DFT results

At the PET-OMat-S (machine-learned potential) level, iron (Fm-3m) shows an incompressibility of 108 GPa. When Fe (Im-3m) is measured, the bulk modulus is 160 GPa (approximate).
At the MACE-MPA-0 (machine-learned potential) level, KRbCrF6 (F-43m) shows an incompressibility of 18 GPa.
According to PBE, CdHg4S5 (I-4m2) has an incompressibility of 51 GPa.
According to MACE-MPA-0 (machine-learned potential), FeMoSi2 (P2_1) has an incompressibility of 172 GPa.